DFT results

Task: estimate the harmonic transition-state theory on r²SCAN+rVV10//rev-vdW-DF2 result for Al–Br bond cleavage in adsorbed AlBr on Mo(110), leaving Al* and Br* (remark: the same calculation in rev-vdW-DF2 missed its lab check on barriers; an earlier saddle may be higher; the saddle is mainly another motion than the bond's breaking).
Answer: log10 k_f(200 °C) in s⁻¹ 11.1, log10 k_f(300 °C) in s⁻¹ 11.3, log10 k_f(400 °C) in s⁻¹ 11.4, common logarithm of the rate constant of the back reaction in s⁻¹ per site, at 300 °C and unit coverages 7.0 and reactive sticking coefficient at 300 °C (log10) 0.0

Q: What does harmonic transition-state theory on rev-vdW-DF2 give for RuH(PF2)2(PF3)* dissociation into RuH(PF2)(PF3)* and PF2* on Ru(0001) (remark: this method missed its lab check on barriers; an earlier saddle may be higher)?
A: The log10 k_f(200 °C) in s⁻¹ is 6.4, the log10 k_f(300 °C) in s⁻¹ is 7.5, the log10 k_f(400 °C) in s⁻¹ is 8.2 and the common logarithm of the rate constant of the back reaction in s⁻¹ per site, at 300 °C and unit coverages is 9.6.

Task: estimate the harmonic transition-state theory on r²SCAN+rVV10//rev-vdW-DF2 result for the ligand dissociation step on Rh(111) (BH2OC(CF3)(CHC(CF3)(O))* → hfac* + BH2*) (hfac: hexafluoroacetylacetonate) (remark: the same calculation in rev-vdW-DF2 missed its lab check on barriers; a bond is so stretched that an adsorbate may be little more than its pieces; the barrier may be far too high, as the path may not begin at the reactant's lowest pose; the slab's lower magnetic state isn't used).
Answer: log10 k_f(200 °C) in s⁻¹ 5.2, log10 k_f(300 °C) in s⁻¹ 6.6 and log10 k_f(400 °C) in s⁻¹ 7.5

Q: What does harmonic transition-state theory on optB88-vdW//rev-vdW-DF2 give for the formation of CCCC* and C2* from open-chain C6* on CoSi(100) terminated with both Co and Si atoms (chain-C6: a chain of bare carbon atoms) (remark: the same calculation in rev-vdW-DF2 missed its lab check on barriers; the barrier may be far too high, as the path may not begin at the reactant's lowest pose)?
A: The log10 k_f(200 °C) in s⁻¹ is -0.1, the log10 k_f(300 °C) in s⁻¹ is 2.1, the log10 k_f(400 °C) in s⁻¹ is 3.6 and the common logarithm of the rate constant of the back reaction in s⁻¹ per site, at 300 °C and unit coverages is 8.0.

Q: What does harmonic transition-state theory on RPBE//rev-vdW-DF2 give for OSiO* → SiO* + O* on the Al-terminated Al3Ta(110) surface (remark: the surface itself rearranges; only an estimate, as no saddle converged)?
A: The log10 k_f(200 °C) in s⁻¹ is 4.7, the log10 k_f(300 °C) in s⁻¹ is 6.3, the log10 k_f(400 °C) in s⁻¹ is 7.4 and the common logarithm of the rate constant of the back reaction in s⁻¹ per site, at 300 °C and unit coverages is 13.1.

Task: estimate the harmonic transition-state theory on r²SCAN+rVV10//rev-vdW-DF2 result for *CH3C → *CH2C + *H over Cu(111) (remark: the same calculation in rev-vdW-DF2 missed its lab check on barriers).
Answer: log10 k_f(200 °C) in s⁻¹ 2.6, log10 k_f(300 °C) in s⁻¹ 4.3, log10 k_f(400 °C) in s⁻¹ 5.5 and common logarithm of the rate constant of the back reaction in s⁻¹ per site, at 300 °C and unit coverages 4.6

Task: estimate the harmonic transition-state theory on rev-vdW-DF2 result for *CH2CH(CH2)O → *CH2CH(CH)O + *H over Ir(211) (remark: this method missed its lab check on barriers).
Answer: log10 k_f(200 °C) in s⁻¹ 5.6, log10 k_f(300 °C) in s⁻¹ 6.8, log10 k_f(400 °C) in s⁻¹ 7.7 and common logarithm of the rate constant of the back reaction in s⁻¹ per site, at 300 °C and unit coverages 2.7

Task: estimate the harmonic transition-state theory on optB88-vdW//rev-vdW-DF2 result for Si2H6(ad) + Br(ad) → SiH3SiH2(ad) + HBr(ad) on TiSi2(021) (C49 phase, Si termination, a < c < b) (remark: the same calculation in rev-vdW-DF2 missed its lab check on barriers; probably too high; only an estimate, as no saddle converged).
Answer: log10 of the forward rate constant in s⁻¹ at 200 °C, per site at unit coverages 5.6, log10 of the forward rate constant in s⁻¹ at 300 °C, per site at unit coverages 6.8, log10 of the forward rate constant in s⁻¹ at 400 °C, per site at unit coverages 7.7 and common logarithm of the rate constant of the back reaction in s⁻¹ per site, at 300 °C and unit coverages 13.1

Q: What does harmonic transition-state theory on r²SCAN+rVV10//rev-vdW-DF2 give for the reaction chd* → cyclo[CH2CHCHCHCHCH]* + H* on Al-terminated Al3Ti(110) (chd: 1,3-cyclohexadiene) (remark: the same calculation in rev-vdW-DF2 missed its lab check on barriers)?
A: The log10 k_f(200 °C) in s⁻¹ is 4.9, the log10 k_f(300 °C) in s⁻¹ is 6.4, the log10 k_f(400 °C) in s⁻¹ is 7.4, the common logarithm of the rate constant of the back reaction in s⁻¹ per site, at 300 °C and unit coverages is 6.5 and the reactive sticking coefficient at 300 °C (log10) is -4.0.

Q: What does harmonic transition-state theory on optB88-vdW//rev-vdW-DF2 give for *CH3C(N)NH → *CH3C(N)N + *H over Co(0001) (remark: the same calculation in rev-vdW-DF2 missed its lab check on barriers)?
A: The log10 k_f(200 °C) in s⁻¹ is 1.6, the log10 k_f(300 °C) in s⁻¹ is 3.6, the log10 k_f(400 °C) in s⁻¹ is 5.0 and the common logarithm of the rate constant of the back reaction in s⁻¹ per site, at 300 °C and unit coverages is 3.3.

Q: What does harmonic transition-state theory on rev-vdW-DF2 give for the elementary step SiH2Cl* → SiH2* + Cl* at the Co/Si-terminated (110) surface of CoSi2 (remark: this method missed its lab check on barriers)?
A: The log10 k_f(200 °C) in s⁻¹ is 7.7, the log10 k_f(300 °C) in s⁻¹ is 8.6, the log10 k_f(400 °C) in s⁻¹ is 9.3 and the common logarithm of the rate constant of the back reaction in s⁻¹ per site, at 300 °C and unit coverages is 8.7.